First-principles data

Ni3Cu2 (R-3m) was studied in PBEsol, where its lattice constant a equals 2.471 Å, its lattice constant c equals 30.39 Å, its density equals 9.399 g/cm³ and its mean distance to the nearest neighbour equals 2.454 Å. Within r2SCAN, tetragonal Mn₂Co₄SiGe (P4/mmm, No. 123) ((001) in-plane biaxial strain of +2%) is found to have a lattice constant a of 4.061 Å, a lattice constant c of 5.534 Å, a density of 8.121 g/cm³, a mean distance to the nearest neighbour of 2.449 Å, a shortest distance from Co to its first shell of neighbours of 2.440 Å and a longest distance from Co to its first shell of neighbours of 2.872 Å.